As vacancy in the interfacial region of pseudomorphic Al0.25Ga0.75As on GaAs(001), 9.2 Å into the GaAs from interface 1, at a site bonded to 4 Ga by DFT-HSE06 (remark: one site in one model; a metastable level; the defect moves or rebonds away from this site; not converged with the cell's size; this method missed its lab check) → thermodynamic charge transition level ε(-1/-2) referenced to the GaAs valence band maximum 1.18 eV, thermodynamic transition level (-1/-2), energy below the conduction band edge of GaAs 0.07 eV, thermodynamic charge transition level ε(-1/-2) referenced to the Al0.25Ga0.75As valence band maximum 1.32 eV, thermodynamic transition level (-1/-2), energy below the conduction band edge of Al0.25Ga0.75As 0.25 eV, thermodynamic charge transition level ε(-2/-3) referenced to the GaAs valence band maximum 0.72 eV, thermodynamic transition level (-2/-3), energy below the conduction band edge of GaAs 0.53 eV